We ran rev-vdW-DF2 on the reaction ScBr* → Sc* + Br* on Al/Sc-terminated Al3Sc(111) precovered with 13.8 Al per nm² (1.16 nm² cell) and found that its breaking Sc-Br bond distance at the TS is 5.22 angstrom, its magnitude of the imaginary frequency at the transition state in the rigid-slab approximation is 8 cm-1, its total net Bader charge of the adsorbed species in the TS geometry is 0.21 e and its zero-point energy correction to the forward activation energy is -0.01 eV.